* ZrSn3S5Te3 (P3m1), Br substituting for S (site 1 of 5), 1 in 15: rVV10 substitution energy -0.44 eV
* trigonal Ca3ZnAl3Sn2 (P31m), substitutional Ge on the Sn site (GeSn), substituted fraction x = 1/12: DFT (r2SCAN) substitution energy -0.15 eV
* Cd2GeAs4 (Pnma), Mn substituting for Ge, 1 in 4: DFT (r2SCAN) (remark: doubtful) substitution energy 0.59 eV
* trigonal Ta5Nb3C2N2 (P3m1), substitutional vanadium on the Nb site (site 1 of 3), substituted fraction x = 1/12: SevenNet-0 (machine-learned potential) substitution energy 0.43 eV
* V4C2Si (Cmcm), Sb substituting for Si, 1 in 6: DFT (PBEsol) substitution energy 2.07 eV
* monoclinic Ti2PdSi2 (C2/m), substitutional As on the Si site (AsSi) (next to 3 Pd, 1 Si and 5 Ti), substituted fraction x = 1/12: DFT (LDA) (remark: doubtful: it includes the strain energy of another functional's geometry) substitution energy 0.55 eV
* YbH2O2Cl (P21/m), Se substituting for Cl, 1 in 4: DFT (PBEsol) substitution energy 1.84 eV
* ZrMoAl6 (P4/mmm), Y substituting for Zr, 1 in 4: hybrid DFT (HSE06) substitution energy 1.15 eV